DFT results

According to PBEsol+D3, a (10-10)-oriented MgSe<sub>2</sub>Sr surface in R-3m (9.5 Å film) (remark: doubtful: the cells may differ in a second way, such as a distortion that only some of them made, so their differences needn't come from the stated change) has a specific surface energy of 1.08 J/m².

At the PBEsol level, a Tl dopant on an In site in InN<sub>2</sub>STi<sub>4</sub> in P-6m2 (1 in 4) shows an electronic density of states near the Fermi level (within about 0.4 eV) of 0.485 states/eV per atom.